Calculated properties

Crystal; Symmetry; Functional; Heat of formation [eV per atom]
KCaNiCl6; C2, no. 5; r2SCAN+U+rVV10; -1.65